Simulation summary

1. Pt$_{2}$SeS (Fmmm), -1.5% uniaxial strain parallel to [100]: GGA-PBEsol calculated energy gap 0.2 eV
2. KClF6 (R-3), +1.5% uniaxial strain along [11-20]: WC calculated energy gap 3.3 eV
3. SrMg2Zn2 (C2/m): WC near-Fermi-level density of states (DOS, window half-width ≈ 0.2 eV) 0.604 states/eV per atom, Drude ħω_p (rms average over x, y and z) 5.246 eV, (ρλ)_avg over directions 12.28 10⁻¹⁶ Ω m²
4. A15 Ti3Hg (Pm-3n): GGA-PBEsol near-Fermi-level density of states (DOS, window half-width ≈ 0.2 eV) 0.889 states/eV per atom
5. rhombohedral BiFeO$_{3}$, (0001) in-plane biaxial strain of -1%: PBEsol+DMFT largest lasting magnetic moment of any d shell in the paramagnetic regime 4.678 Bohr magnetons, largest instantaneous d-shell magnetic moment 4.707 Bohr magnetons
6. Ga2AlP3 (P3m1): HSE calculated smallest valence-to-conduction band gap at the same k-point 2.870 eV
7. CoNiCuAl$_{3}$ (P3m1), (11$\bar{2}$0) in-plane biaxial strain of +1.6%: GGA-PBEsol electrical resistivity at 300 K 10 micro-ohm cm
8. Mg$_{2}$CdZnO$_{4}$ (Pmmm): rVV10 crystal density 5.484 g/cm³, mean NN distance 2.164 Å, a-axis lattice constant 3.116 Å, unit-cell parameter b 4.481 Å, c-axis length 6.297 Å, ⟨d⟩ from the Cd site to its 4 NNs 2.281 Å
9. Hf2WB2 (P4/mbm), on the lattice of Ta2WB2: r²SCAN near-Fermi-level density of states (DOS, window half-width ≈ 0.2 eV) 0.393 states/eV per atom
10. InGaAlP2As (Cm): sX-LDA (remark: doubtful: it includes the strain energy of another functional's geometry) enthalpy of mixing ΔH$_{mix}$ from the Cm end members Ga$_{2}$AlP$_{2}$As and In$_{2}$AlP$_{2}$As 7.455 meV per atom
11. CaTl2I4 (C2/m), -1.2% uniaxial strain along [010]: GGA-PBEsol unit-cell parameter b 4.532 Å, crystal density 5.635 g/cm³, mean NN distance 3.167 Å, minimum first-shell distance around I 3.086 Å, first-shell I bond distance (max.) 3.423 Å
12. La4Sc (R-3m), at 1.5 GPa: r²SCAN calculated energy gap 0.0 eV